Simulation summary

r2SCAN meta-GGA gives the TbIrIn (0001) surface (P-62m) (Ir2In3-terminated, with Tb3Ir beneath) an E_vac − EF of 4.20 eV.
r2SCAN+rVV10 gives the Ba4InP4 (001) surface (P4_2/nmc) (In-terminated, with 2 Ba beneath) an E_vac − EF of 3.32 eV.
r2SCAN meta-GGA gives the (100) surface of PtCuIn4 (P4/mmm) (ending in CuIn2 over PtIn2) an E_vac − EF of 4.29 eV.
r2SCAN meta-GGA predicts that the Y3Mg3Ir2Pd (10-10) surface (P-62m) (terminated by half a layer of YMgPd, with Mg beneath) has an E_vac − EF of 3.13 eV.
r2SCAN meta-GGA gives the EuAg5 (0001) surface (P6/mmm) (terminated by 3 Ag, with EuAg2 beneath) an E_vac − EF of 4.17 eV.
r2SCAN+rVV10 predicts that the La2InBi5 (110) surface (Cmmm) (terminated by half a layer of Bi, with La beneath) has an E_vac − EF of 4.18 eV.
r2SCAN meta-GGA predicts that the (010) surface of Cu2CdSnSeS3 (Cm) (ending in CdSnSeS over CuS) has an E_vac − EF of 5.23 eV.
r2SCAN meta-GGA gives the (110) surface of Ni19Ge12 (C2) (ending in Ni5Ge3 over NiGe) an E_vac − EF of 4.90 eV.
r2SCAN meta-GGA gives the Ti4NbC4 (110) surface (I4/m) (Nb-terminated, with TiC beneath) an E_vac − EF of 2.80 eV.
r2SCAN meta-GGA predicts that the YCoC (101) surface (P4_2/mmc) (Co-terminated, with Y beneath) has an E_vac − EF of 2.91 eV.
r2SCAN+rVV10 gives the Ag2ZnSnTe3S (010) surface (Cm) (terminated by half a layer of Ag, with ZnSnTeS beneath) an E_vac − EF of 5.12 eV.
r2SCAN meta-GGA predicts that the CrGa (02-21) surface (R-3m) (Cr-terminated, with Ga beneath) has an E_vac − EF of 4.14 eV.
r2SCAN meta-GGA predicts that the (110) surface of Sc2WMn3 (C2/m) (ending in half a plane of Mn over Sc) has an E_vac − EF of 3.11 eV.
r2SCAN meta-GGA gives the La2Rh3Sn5 (010) surface (Ibam) (Sn-terminated, with LaRh beneath) an E_vac − EF of 3.87 eV.
r2SCAN meta-GGA predicts that the L12 FeNi3 (111) surface (Pm-3m) (FeNi3-terminated, with FeNi3 beneath) has an E_vac − EF of 5.05 eV.
r2SCAN meta-GGA gives the (10-10) surface of δ-Pd2Al3 (P-3m1) (ending in half a plane of Al over PdAl) an E_vac − EF of 4.21 eV.